DFT results

Compound	Symmetry	System	Functional	Length of lattice vector a [Å]	Cell length b [Å]	Unit-cell parameter c [Å]	Calculated density [g/cm³]	⟨d_NN⟩ [Å]	min. S–1NN distance [Å]
FeMnP2S6	C2, no. 5	+0.75% strain applied along the [010] axis	rev-vdW-DF2	5.890	10.29	6.582	3.180	2.143	2.052